With r2SCAN, we obtain for a Si dangling bond (backed by three Si, a centre of the Pb family) near the interface of SiO2/Si(001) (model 2) (1.2 Å into the Si from interface 2, total charge 0, reaction: Si-H + H′2 → Si-H′ + HH′) (remark: one path at one site in one model; the reactants have a lower arrangement; the same calculation in HSE06 missed its lab check) a forward barrier of 2.36 eV and a reaction energy (final less initial state) of -0.14 eV.